We ran HSE06 on interstitial H in amorphous In-Al-Zn oxide (In:Al:Zn = 3:1:2) (mean over 3 sites with 1 In + 1 Zn around the site) (remark: a learned potential made the glass; not checked against measurements; in r2SCAN it would probably ionise first at some sites; a larger cell would probably lower r2SCAN's barrier at most sites) and found that its lowest activation energy for one-step transfer of H from metal to oxygen forming OH, charge -1 is 0.81 eV. When As on N's site next to Fe on Ga's site in wurtzite GaN (P63mc) (charge +1, spin 2, about C3v symmetry, nucleus: Ga with 4 N at 1.92 to 1.98 Å, 2.85 Å from the atom with the most spin, mean of 3 alike) is calculated with DD-PBE0 on HSE06 geometries (remark: may be spin-contaminated; the isotropic part lacks core polarization), the gallium-69 contact hyperfine constant is 6.27 MHz and the b(⁶⁹Ga) (axial hf term, A∥ = a + 2b) is 0.82 MHz.